r²SCAN with half a core hole gives an O atom (of a hydroxyl; neighbours Ga at 1.88 Å (which has 4 O), Zn at 2.09 Å (4 O), Zn at 2.39 Å (4 O); H at 0.974 Å; 0.97 Å from the defect) at interstitial H (charge +1; as a hydroxyl; nearest metals Zn at 2.6 Å, Ga at 2.6 Å, Zn at 2.7 Å, In at 2.8 Å and In at 3.2 Å) in amorphous InGaZnO4 (cooled at 3 K/ps) (1 eV broadening, energy scale calibrated to ZnO's measured peak) (remark: such values missed their lab check; a learned potential made the glass; includes a lasting rearrangement of the glass) an O K-edge absorption onset at a cross section of 0.25 Mb of 534.06 eV, an absorption-weighted mean photon energy ⟨E⟩ at the O K edge from 528 to 548 eV of 540.17 eV, an O K-edge XANES peak energy (peak 1 of 2) of 538.1 eV and an absorption peak position E_peak at the O K edge (peak 2 of 2) of 540.8 eV.

LAK with a full core hole on r²SCAN geometries predicts that an O atom (of a hydroxyl; neighbours Ga at 1.94 Å (which has 5 O), Ga at 2.02 Å (5 O); H at 0.974 Å; 0.97 Å from the defect) at interstitial H (charge +1; as a hydroxyl; nearest metals Ga at 2.4 Å, Ga at 2.5 Å, Ga at 2.9 Å, In at 3.0 Å and Ga at 3.1 Å) in amorphous indium-gallium oxide (1:5 In:Ga) (1 eV broadening applied, energy calibrant: measured ZnO peak) (remark: such values missed their lab check; a learned potential made the glass; includes a lasting rearrangement of the glass) has an O K-edge absorption onset at a cross section of 0.25 Mb of 533.91 eV, an absorption-weighted mean photon energy ⟨E⟩ at the O K edge from 528 to 548 eV of 539.58 eV, an O K-edge XANES peak energy (peak 1 of 3) of 535.9 eV, an absorption peak position E_peak at the O K edge (peak 2 of 3) of 538.8 eV and an E_peak (O K-edge absorption, peak 3 of 3) of 543.5 eV.

LAK with a full core hole on r²SCAN geometries gives an O atom (neighbours Ga at 2.02 Å (which has 5 O), In at 2.09 Å (5 O), In at 2.12 Å (4 O), In at 2.35 Å (6 O)) in amorphous In-Ga-Zn-O (In:Ga:Zn = 3:2:1) (quenched structure 5, no defects, broadening of 1 eV, energy axis shifted so the ZnO peak matches experiment) (remark: such values missed their lab check; a learned potential made the glass) an O K-edge absorption onset at a cross section of 0.25 Mb of 531.83 eV, an absorption-weighted mean photon energy ⟨E⟩ at the O K edge from 528 to 548 eV of 538.32 eV, an O K-edge XANES peak energy (peak 1 of 4) of 533.3 eV, an absorption peak position E_peak at the O K edge (peak 2 of 4) of 536.0 eV, an E_peak (O K-edge absorption, peak 3 of 4) of 537.8 eV and an O K-edge XAS peak position (4th of 4 peaks) of 539.3 eV.

LAK with a full core hole on r²SCAN geometries predicts that the O atom (of those within 4 Å) whose 1s level changes most at an O vacancy (charge +2) in amorphous indium-zinc oxide (2:1 In:Zn) (remark: such values missed their lab check; a learned potential made the glass; some sites aren't minima in HSE06; some sites include a lasting rearrangement of the glass) has an arithmetic mean of the oxygen K-edge onsets of the 4 sites whose bonding environment is 3 In (defined at 0.25 Mb, 1 eV spectral broadening, energy axis calibrated with the measured ZnO peak) of 530.98 eV, a mean O K-edge absorption threshold energy over the 9 sites coordinated to 3 In and 1 Zn (defined at 0.25 Mb, 1 eV broadening, energy axis calibrated on the measured ZnO peak) of 531.28 eV, an arithmetic mean of the oxygen K-edge onsets of the 12 sites whose bonding environment is 4 In (defined at 0.25 Mb, 1 eV spectral broadening, energy axis calibrated with the measured ZnO peak) of 531.13 eV, a 35-site mean of the normalised first moment M1/M0 of the O K-edge XAS (528–548 eV integration window, 1 eV broadening, calibrated against the measured ZnO peak) of 538.17 eV, a center of gravity of the O K-edge absorption spectrum between 528 and 548 eV (broadened by 1 eV, calibrated against the measured peak of ZnO, lowest of 35 sites) of 537.80 eV and a center of gravity of the O K-edge absorption spectrum between 528 and 548 eV (broadened by 1 eV, calibrated against the measured peak of ZnO, highest of 35 sites) of 538.51 eV.